{"formula": "Ga2Te2ClBr", "sg": "Cm", "case": "on the lattice of Al2Te2ClBr", "xc": "r2SCAN+D3(BJ)", "hole effective mass (harmonic mean over directions) [mₑ]": 0.401}